Calculated properties

formula	case	method	remark	Gibbs free energy of reaction at 700 K and 1 bar [kJ/mol]
gas-phase reaction W(CO)5(NCMe) → W(CO)4(NCMe) + CO	NCMe: acetonitrile	ωB97M-V//PBE0-D3(BJ)	this method missed its lab check	52